{"compound": "stannite copper cadmium tin selenide", "system": "structure relaxed at the r²SCAN level", "method": "HLE17", "calculated bandgap energy [eV]": 0.16, "observed": "band gap = 0.94 eV (stannite, 300 K, direct, average or recommended value)"}